compound; space group; case; method; remark; result
α-cristobalite SiO2(101) surface with 4.9 single silanols/nm²; -; etch step (*CH2)SiF(CH3)2 + HCl(g) → *CH3 + SiClF(CH3)2(g) (HCl breaking the last Si-C back bond), 1.63 nm² cell; HSE06-D3(BJ)//r²SCAN+rVV10; r2SCAN+rVV10 missed its lab check on barriers; "energy barrier from the adsorbed reactants to the transition state 1.82 eV; energy of the transition state with respect to the infinitely separated reactants 1.41 eV; backward activation energy Ea,b (adsorbed products as reference) 2.46 eV"
HfN; Fm-3m; Zr on Hf's site; optB86b-vdW on r²SCAN geometries; not checked against measurements; solution energy of Zr relative to bulk Zr and bulk Hf -0.18 eV
zinc-blende carborundum; -; copper replacing silicon, charge -1, 2 unpaired electrons, no free-carrier scattering, 1e20 defects/cm³; PBEsol (partly with r²SCAN force constants) + T-matrix and Boltzmann transport; "the same calculation in r2SCAN missed its lab check on dopants that give free carriers; leaves out scattering by the defect's spin or reorientation; rough, as its electronic state depends on the k-points; sensitive to a small gap between the defect's levels"; "mean rate of pure mass-difference scattering of phonons by defects at 2 THz 0.14 ns⁻¹; mean rate of pure mass-difference scattering of phonons by defects at 3 THz 0.86 ns⁻¹; mean rate of pure mass-difference scattering of phonons by defects at 4 THz 3.9 ns⁻¹; mean rate of pure mass-difference scattering of phonons by defects at 6 THz 66 ns⁻¹; mean rate of pure mass-difference scattering of phonons by defects at 8 THz 95 ns⁻¹; mean rate of pure mass-difference scattering of phonons by defects at 12 THz 44 ns⁻¹"
hafnium zirconate; Pc, No. 7; tungsten replacing hafnium neighboring lanthanum replacing hafnium, polar orthorhombic phase, Hf and Zr in alternate (001) planes, charge -1, spin 1, about C1 symmetry, nucleus: Hf with 7 O at 2.04 to 2.24 Å, 3.48 Å from the atom with the most spin; r²SCAN on HSE06 geometries; -; net spin within the atom's Voronoi cell 0.004 electrons
amorphous-phase Al2SiO5; -; reaction Al-O + NH3 → Al-NH2 + H-O of one molecule with one Al-O bond, at one 1.8 Å bond picked as typical, with the attacked Al bonded to 4 O, and the leaving O to 1 Si and 2 Al at angles of 92° and 138° to the bond; r²SCAN+rVV10; "a learned potential made the glass; other bonds change too; rough, as the saddle's unstable mode wasn't resolved"; ZPE of the transition state minus that of the free gas and the empty glass 0.08 eV
β-gallium sesquioxide; C2/m, No. 12; oxygen vacancy defect neighboring beryllium replacing gallium, charge 0, spin 1/2, on the Ga site with 4 O at a mean 1.84 Å and the O site with 3 Ga at a mean 1.91 Å, about Cs symmetry, nucleus: Ga with 4 O at 1.83 to 1.88 Å, 3.42 Å from the atom with the most spin; PBEsol on HSE06 geometries; "this charge is never the stable one; the isotropic part lacks core polarization"; "Fermi contact term for ⁶⁹Ga 173 MHz; anisotropic part (A∥ − a_iso)/2 of the ⁶⁹Ga hyperfine interaction 3.73 MHz"
free monolayer of h-BN; -; recoil ejection of N from the surface, kick along the outward normal to the N atom, which has 3 N-B bonds to the surface and is outermost, 4.06 nm² cell at 0 K; HSE06 on r²SCAN geometries; not checked against measurements; E_removal (neutral N to infinite separation, unrelaxed) 13.44 eV
surface reaction TaF5_ad → TaF4_ad + F_ad on Al-terminated Al3Ta(110) in the presence of 17.9 coadsorbed Ta per nm²; -; 1.4 nm² cell; harmonic transition-state theory on RPBE//rev-vdW-DF2; "an adsorbed state may be short-lived; it may split as it lands; may be too fast, as any rise to the separated fragments isn't counted"; "base-10 logarithm of the forward reaction rate constant in s⁻¹ at 200 °C 11.5; base-10 logarithm of the forward reaction rate constant in s⁻¹ at 300 °C 11.7; base-10 logarithm of the forward reaction rate constant in s⁻¹ at 400 °C 11.9"
cubic rocksalt (B1) GaN with calcium and tin substituting 12.5% and 12.5% of the cations, respectively; -; stress-free, one quasi-random Ga36Ca6Sn6N48 cell; HSE06 on r²SCAN+rVV10 geometries; not checked against measurements; "ΔEv relative to wurtzite (anion alignment) -0.35 eV; conduction band minimum relative to that of the wurtzite phase, anion-aligned 0.18 eV"
Cl adsorbed on Si-terminated IrSi(011); -; axes b < a < c, 1.3 Cl atoms/nm², most stable site; RPBE on rescaled rev-vdW-DF2 geometries; the same calculation in rev-vdW-DF2 missed its lab check on pure metals; adsorption energy of Cl referenced to gaseous HCl minus ½ H2, negative if exothermic -1.07 eV
W substituting for Si at the coincidence interface of tetragonal MoSi2(110) with Ti-terminated TiN(111); -; substituting on the most compressed Si site, one solute atom per 0.71 nm², matched at 4:9 surface cells, rotated by 0.1°, TiN strained by 0.9% and 0.6%; r2SCAN meta-GGA; "not checked against measurements; an idealized interface, with no sites tried inside the TiN"; segregation energy relative to a substitutional site in bulk MoSi2 (negative = favorable segregation) -0.71 eV
hydroxylated wurtzite ZnO(0001), with 5.6 bridging OH per nm²; -; "In atom (in CH3In; bonded to C, and to 3 O of the surface) of the adsorbed product of the step O-H* + O-InMe2* → (O)2InMe* + CH4 (earlier: InMe3 binds at O-H and loses Me as CH4), coverage 0.92 per nm²"; r²SCAN ΔSCF on r²SCAN+rVV10 geometries; "not checked against measurements; the slab has an unscreened polarization field; the product may have lower forms"; "XPS chemical shift of In 3d5/2 referenced to In bound to 3 C in gaseous In(CH3)3 -2.85 eV; initial-state In 3d5/2 CLS referenced to In bonded to 3 C in InMe3 vapor -1.52 eV; final-state relaxation contribution to the In 3d5/2 XPS shift relative to In bonded to 3 C in the gas-phase InMe3 molecule -1.33 eV"
amorphous In-Zn mixed oxide with a molar In-to-Zn ratio of 2:1; -; "In atom (neighbours O at 2.06, 2.17, 2.17, 2.22 and 2.23 Å; H at 1.92 Å; nearest metal In at 2.97 Å; 1.92 Å from the defect) at interstitial H (charge -1; as H on metal; nearest metals In at 1.9 Å, In at 2.0 Å, In at 2.2 Å, In at 3.0 Å and Zn at 3.3 Å)"; r2SCAN meta-GGA; "such values missed their lab check, which had only other elements; a learned potential made the glass; usually not the lowest form at this charge; includes a lasting rearrangement of the glass"; "¹¹⁵In nuclear quadrupole coupling constant (C_Q) -182 MHz; quadrupole asymmetry parameter η 0.32"
single-layer WSe2 with an amorphous HfO2 overlayer; -; "O atom (bonded to 3 Hf at 1.96 to 2.24 Å; 1.9 Å from the defect's centre; 3.8 Å into the amorphous HfO2 from the interface) at an O vacancy (charge +2; 4.2 Å into the amorphous HfO2 from the interface) in a stack"; HSE06 ΔSCF on HSE06+D3(BJ) geometries; "atoms' shifts narrowly missed their lab check; one small model of the interface; atoms move off their sites"; O 1s core-level shift (CLS) referenced to the same atom in the defect-free cell 0.89 eV
Hf0.5Zr0.5O2 (orthorhombic, (100) orientation) on SiO2 (amorphous); -; "O atom (bonded to 2 Hf at 2.06 to 2.59 Å and 2 Zr at 2.07 to 2.15 Å; 2.8 Å from the defect's centre; 2.9 Å into the orthorhombic Hf0.5Zr0.5O2 from the interface) at an O vacancy (charge +1; spin moment 1 μB; 4.5 Å into the orthorhombic Hf0.5Zr0.5O2 from the interface) in a stack"; PBEsol ΔSCF on HSE06 geometries; "atoms' shifts narrowly missed their lab check; one small model of the interface; the alloy is an ordered stand-in"; "O 1s binding-energy shift excluding final-state screening, vs. the same atom with no defect 0.27 eV; final-state relaxation contribution to the O 1s BE shift vs. the same atom with no defect -0.07 eV"
bare monoclinic-phase HfO2 (001) substrate; -; "surface O atom (bonded to 2 Hf, and to Si of the adsorbate; level with the adsorbate-free surface's top heavy atom) beside intact adsorbed SiF4, coverage 0.95 per nm²"; HSE06 ΔSCF on r²SCAN+rVV10 geometries; "its lab check passed, but had no case like this; the surface is metastable, as it has a lower form; at best metastable, as a reacted form is lower; a bond of the surface opens"; "O 1s binding energy (referenced to the vacuum level of the adsorbate-free surface, calibrated to one measured line) 537.43 eV; EB(O 1s) − EB(substrate O 1s) 1.39 eV"